Simulation summary

According to r2SCAN, BiBO3 (space group Pnma, #62) has a heat of formation of -1.94 eV atom⁻¹. At the r2SCAN+rVV10 level, KAsF6 (space group R-3, #148) shows a heat of formation of -2.66 eV atom⁻¹. At the HSE06 level, ZnPtTeO6 (space group P312, #149) shows a heat of formation of -0.92 eV atom⁻¹. According to r2SCAN+rVV10, As2Te2S (space group P21/c) has a heat of formation of -0.06 eV atom⁻¹. According to r2SCAN, MgCdO2 (space group R-3m) has a heat of formation of -2.06 eV atom⁻¹. At the r2SCAN level, Ba2PbB6O12 (space group R-3c, #167) shows a heat of formation of -2.68 eV atom⁻¹. According to r2SCAN+rVV10, RbAgHfTe3 (space group Cmcm) has a heat of formation of -0.87 eV atom⁻¹. At the r2SCAN+rVV10 level, MgMoO4 (space group P2/c, #13) shows a heat of formation of -2.46 eV atom⁻¹. In experiments on MgMoO4 (C2/m), the formation enthalpy is -335.5 kcal/mol (298 K). According to r2SCAN, Sr2Y3As3 (space group I4/mmm, #139) has a heat of formation of -1.31 eV atom⁻¹. At the r2SCAN+D4 level, TeBr2 (space group Cmcm, #63) shows a heat of formation of -0.19 eV atom⁻¹. At the r2SCAN level, Ru2Pd2Be3 (space group I4/mmm, #139) shows a heat of formation of -0.41 eV atom⁻¹. According to PBE, CsOsO3N (space group C2/m) has a heat of formation of -1.01 eV atom⁻¹. According to r2SCAN, Sr2PbSi2 (space group Cmmm) has a heat of formation of -0.52 eV atom⁻¹. At the r2SCAN+rVV10 level, Rb2AgRhI6 (space group P-3m1) shows a heat of formation of -0.84 eV atom⁻¹. At the r2SCAN+rVV10 level, Ba2IrTaO6 (space group Fm-3m, #225) shows a heat of formation of -2.75 eV atom⁻¹. At the r2SCAN level, RbSrLaTi3O9 (space group Cm) shows a heat of formation of -3.35 eV atom⁻¹.